Ag14SnGe (space group Amm2), neutral Ag vacancy (site 3 of 7), 32-atom cell; DFT-PBEsol; electronic DOS in a window of about ±0.4 eV centered on the Fermi energy: 0.291 states/eV per atom
NbCoTe2 (niobium cobalt telluride) (space group Cmce); DFT-PBEsol; electronic DOS in a window of about ±0.4 eV centered on the Fermi energy: 0.853 states/eV per atom
TiAl2 (space group P63/mmc); r2SCAN+rVV10; electronic DOS in a window of about ±0.4 eV centered on the Fermi energy: 0.433 states/eV per atom
Sc4Ru3Si (space group P4/mmm), neutral O interstitial, 32-atom cell; TM; electronic DOS in a window of about ±0.4 eV centered on the Fermi energy: 0.502 states/eV per atom
Nb3C2 (space group R-3c); r2SCAN-L; electronic DOS in a window of about ±0.4 eV centered on the Fermi energy: 0.443 states/eV per atom
PtPdNi2Si3Ge (space group Pm); LAK; electronic DOS in a window of about ±0.4 eV centered on the Fermi energy: 0.292 states/eV per atom
C15 Ir2Pu; hybrid DFT (HSE06) (remark: doubtful: the cells may be in different spin or electronic states, so their differences needn't come from the stated change); electronic DOS in a window of about ±0.4 eV centered on the Fermi energy: 1.030 states/eV per atom; degree of spin polarisation around EF: 60.60 %; largest on-site spin moment: 4.746 μ_B
L12 Rh3Ti, Nb substitutional on Ti, site fraction 1/8; hybrid DFT (HSE06); electronic DOS in a window of about ±0.4 eV centered on the Fermi energy: 0.533 states/eV per atom
Mg-Pd-In compound Mg2PdIn (space group P4/mmm); HSE12s; electronic DOS in a window of about ±0.4 eV centered on the Fermi energy: 0.265 states/eV per atom
Nb5Co6Pt (space group Immm); DFT (r2SCAN); electronic DOS in a window of about ±0.4 eV centered on the Fermi energy: 1.028 states/eV per atom
Ta-W-Mo compound TaW4Mo (space group P2_1/m), Sc substitutional on Ta, site fraction 1/4; r2SCAN+SOC; electronic DOS in a window of about ±0.4 eV centered on the Fermi energy: 0.430 states/eV per atom
Nb3HfCN2 (space group C2), Sb substitutional on Nb (site 3 of 3), site fraction 1/15; DFT (r2SCAN); electronic DOS in a window of about ±0.4 eV centered on the Fermi energy: 0.375 states/eV per atom
CaB2NbO6 (space group R-3); DFT (r2SCAN); electronic DOS in a window of about ±0.4 eV centered on the Fermi energy: 0.680 states/eV per atom
Au-Cu-In-Sn compound Au2Cu3InSn6 (space group P-3m1); DFT-PBEsol; electronic DOS in a window of about ±0.4 eV centered on the Fermi energy: 0.404 states/eV per atom
Mn-Fe-Co compound Mn2Fe5Co (space group I4/mmm), Ru substitutional on Co, site fraction 1/4; DFT-PBEsol; electronic DOS in a window of about ±0.4 eV centered on the Fermi energy: 1.210 states/eV per atom; degree of spin polarisation around EF: 31.77 %; total spin magnetic moment of the cell: 59.04 μ_B; largest on-site spin moment: 2.133 μ_B
Sc-Co-Zn-Ga compound Sc4CoZnGa2 (space group R-3m); hybrid DFT (HSE06); electronic DOS in a window of about ±0.4 eV centered on the Fermi energy: 0.356 states/eV per atom; degree of spin polarisation around EF: 0.03 %; largest on-site spin moment: 1.878 μ_B
SrRuP (strontium ruthenium phosphide) (space group P4/nmm), neutral native Ru interstitial, supercell of 24 atoms; DFT-PBEsol; electronic DOS in a window of about ±0.4 eV centered on the Fermi energy: 0.536 states/eV per atom
Co5B2P (space group Fmmm), Ru substitutional on Co (4-fold site), site fraction 1/20; DFT (r2SCAN); electronic DOS in a window of about ±0.4 eV centered on the Fermi energy: 0.580 states/eV per atom; degree of spin polarisation around EF: -35.15 %; total spin magnetic moment of the cell: 20.36 μ_B; largest on-site spin moment: 1.329 μ_B
Sc4BiAs2 (scandium bismuth arsenide) (space group P2_1/m); hybrid DFT (HSE06); electronic DOS in a window of about ±0.4 eV centered on the Fermi energy: 0.435 states/eV per atom
Cu-In compound Cu3In (space group P6_3/mmc), Hg substitutional on In, site fraction 1/6; SG4; electronic DOS in a window of about ±0.4 eV centered on the Fermi energy: 0.318 states/eV per atom
GaIn4AsSb4 (space group R3m), neutral Sb-site vacancy (site 2 of 4), supercell of 30 atoms; hybrid DFT (HSE06); electronic DOS in a window of about ±0.4 eV centered on the Fermi energy: 0.098 states/eV per atom
RbCoF3 (space group P4/mmm); r2SCAN-L (remark: doubtful: the run may have ended in a false, metastable or unconverged electronic or spin state); electronic DOS in a window of about ±0.4 eV centered on the Fermi energy: 0.718 states/eV per atom
La8SbPTe6 (space group C2/m); TM; electronic DOS in a window of about ±0.4 eV centered on the Fermi energy: 0.538 states/eV per atom
Hf2N (hafnium nitride) (space group P-3m1); DFT (LDA); electronic DOS in a window of about ±0.4 eV centered on the Fermi energy: 0.689 states/eV per atom
Co7NiB8 (cobalt nickel boride) (space group Pm), neutral Co-site vacancy (site 6 of 7), supercell of 32 atoms; DFT (r2SCAN); electronic DOS in a window of about ±0.4 eV centered on the Fermi energy: 0.352 states/eV per atom
Mg-Sc-Al compound Mg5Sc6Al (space group Cmmm), neutral Sc-site vacancy (next to 2 Al, 6 Mg and 6 Sc), supercell of 36 atoms; hybrid DFT (HSE06); electronic DOS in a window of about ±0.4 eV centered on the Fermi energy: 0.724 states/eV per atom
Mo-Co-Ag compound Mo6CoAg (space group Pm-3); DFT-PBEsol; electronic DOS in a window of about ±0.4 eV centered on the Fermi energy: 1.032 states/eV per atom; degree of spin polarisation around EF: -11.43 %; largest on-site spin moment: 0.847 μ_B
α-AlTi3C2, O substitutional on C, site fraction 1/16; DFT (LDA); electronic DOS in a window of about ±0.4 eV centered on the Fermi energy: 0.342 states/eV per atom
WTiO4 (tungsten titanium oxide) (space group I-4m2); r2SCAN-L; electronic DOS in a window of about ±0.4 eV centered on the Fermi energy: 0.340 states/eV per atom
Ta-Mo compound Ta11Mo5 (space group Pm), neutral Ta-site vacancy (site 5 of 8), supercell of 32 atoms; HSE12s; electronic DOS in a window of about ±0.4 eV centered on the Fermi energy: 0.825 states/eV per atom
Sc8Si4CN (space group Cmmm); MS-PBEl; electronic DOS in a window of about ±0.4 eV centered on the Fermi energy: 0.524 states/eV per atom
Ni-In compound NiIn4 (space group R-3m), Zn substitutional on In (12-fold site), site fraction 1/28; vdW-DF3-opt1; electronic DOS in a window of about ±0.4 eV centered on the Fermi energy: 0.470 states/eV per atom